Calculated properties

At the DFT (PBEsol) level, PdNa2H6 (Fm-3m, no. 225) shows a hole mass (harmonic mean over directions) of 0.937 m_e, a shear modulus (Hill average) of 15.84 GPa, a Young's modulus (Hill average) of 38.82 GPa, an elastic constant C11 of 42.67 GPa and an elastic constant C12 of 14.03 GPa.
According to DFT (r2SCAN), Rh2CuAl (P4/mmm) has a volume of 13 Å³ per atom.
At the hybrid DFT (HSE06) level, molybdenum disilicide (P4/mmm, no. 123) (same cell size and shape as MoAl2) shows a density of states within about 0.2 eV of the Fermi level of 0.560 states/eV per atom.
According to hybrid DFT (HSE06), CdZn2HgSSe3 (Cm, no. 8) (-0.75% isotropic strain within the (001) plane) has a computed band gap of 1.3 eV.
According to r²SCAN+D4, SrZn2O3 (Immm) (remark: without LO-TO splitting) has a highest zone-center phonon of 593 cm⁻¹.
According to DFT (LDA), Ga3CdCa (F222, no. 22) has a density of states within about 0.4 eV of the Fermi level of 0.251 states/eV per atom.
At the hybrid DFT (HSE06) level, Sr3Zn3BiAs2H3 (R3) (at 2.5 GPa) shows a volume of 19 Å³ per atom.
At the DFT (LDA) level, InLuRb2I6 (Fm-3m, no. 225) shows an electron effective mass of 0.32 electron masses.
At the DFT (r2SCAN) level, Bi2HgInP2 (Pm, no. 6) (same cell size and shape as InHgBi2As2) shows a mean distance to the nearest neighbour of 2.827 Å and a mean distance from the P site to its 6 nearest neighbours of 2.878 Å.
According to r²SCAN+D3(BJ)-ATM, ZnLiBO3 (P-1, no. 2) (remark: doubtful) has a hole mass (harmonic mean over directions) of 2.645 m_e.
At the DFT (PBEsol) level, SnSiGe2 (Fmm2, no. 42) shows a density of states within about 0.2 eV of the Fermi level of 0.057 states/eV per atom.
According to DFT (r2SCAN), NiB4 (R-3m) (+2% biaxial strain in the (0001) plane, other dimensions held) has a lowest optical phonon at the zone centre (negative if imaginary) of 267.5 cm⁻¹.
According to DFT (PBEsol), GaK3CsI5 (P1, no. 1) has a highest zone-centre vibration of the computed cell of 118.7 cm⁻¹ and an energy of mixing from K4GaI5 and Cs4GaI5 in the I4 structure of 10.35 meV/atom.
At the rigid-ion Morse (force field) level, Zn3Mg4O7 (I4/mmm, no. 139) (-4.5% isotropic strain within the (001) plane) shows an energy relative to the unstrained cell of 49.31 meV/atom and a mean in-plane stress, positive in tension of -21.17 GPa.
At the hybrid DFT (HSE06) level, GaNi2Pd (P4/mmm, no. 123) (same cell size and shape as PdNi2Al) shows a computed band gap of 0.0 eV.
At the DFT (r2SCAN) level, Al3Ga2P3Sb2 (R3m, no. 160) shows a formation energy of -0.4 eV per atom.